Formula & System & Functional & Remark & Result \\
\hline
amorphous SiO$_{2}$ with 4.1 OH per 100 Å² of surface & reaction O-[C4H12NSi]* + Hf(OtBu)4 → O-Hf(OtBu)3* + [C4H12NSi]OtBu (Hf(OtBu)4 = tetrakis(tert-butoxo)hafnium) at a full inhibitor layer of bis(dimethylamino)dimethylsilane (bound by SiMe2(NMe2)2 + H* → SiC4H12N* + C2H7N; 2.1 per nm²), 1.45 nm² surface unit cell & HSE06-D3(BJ)//r²SCAN+rVV10 & not checked against measurements; crowded by its periodic images; one patch of a glass that a learned potential made; the slab has a lower form & barrier height measured from the adsorbed state 3.20 eV \\
Si(100)-(2×1), with one Cl on each dimer atom & reaction Cl* + PH2(tBu) → PH(tBu)* + HCl (PH2(tBu) = (tert-butyl)phosphine), 1.18 nm² cell & ωB97M-V//r²SCAN+rVV10 & r2SCAN+rVV10 missed its lab check on barriers; a higher saddle may lie on the way; the saddle may be that of another motion & barrier height measured from the adsorbed state 1.23 eV; E$_{TS}$ − E(separated reactants) 0.90 eV \\